First-principles data

1. 1,2,4-triazole adsorbed on Si(100)-(2×1), with one H on each dimer atom, non-dissociative adsorption, θ = 0.85 nm⁻²: RPBE-D3//r2SCAN+rVV10 (remark: not checked against measurements) adsorbate binding energy E_b (more negative = stronger binding) -0.23 eV
2. MgO in Fm-3m, B on Mg's site next to Na on Mg's site, charge 0, Cs symmetry, local vibrational mode: the highest of 4: DFT (r2SCAN) (remark: its lab check passed, but had no case like this) vibrational frequency in the harmonic approximation 1188 cm-1, harmonic vibrational frequency with the defect's ¹¹B replaced by ¹⁰B 1232 cm-1
3. six-coordinate site of α-AlF3(01-12), ligand transfer F* + BCl3 → Cl* + BFCl2, which hands Cl to a top Al atom (originally bonded to 6 F; already with 1 Cl in place of as many F), A = 1.92 nm² per surface cell: r2SCAN+rVV10 (remark: not checked against measurements; the ligand ends on another atom) reaction energy from the separated reactants to the separated products -0.26 eV
4. Y–O bond scission in Y(OH)F(H2O)-OY(OH)2(H2O), a molecular model of Y2O3, via acidic hydrolysis with H3O⁺ in water, 3 additional explicit water molecules, 1 M etchant, hydrolysis: ωB97M-V/SMD//B3LYP-D4 (remark: this method missed its lab check; includes the metal's uptake of water; the metal may hold too few waters; forms with a further bridge, which can be much lower, were left out) G_rel of the reactant complex (RC) at 25 °C, with the infinitely separated reactants set to zero -114.3 kJ mol⁻¹, G(TS) − ΣG(isolated reactants) for Y–O bond cleavage at 25 °C -70.4 kJ mol⁻¹, ΔG(separated reactants → product complex) at 25 °C -82.2 kJ mol⁻¹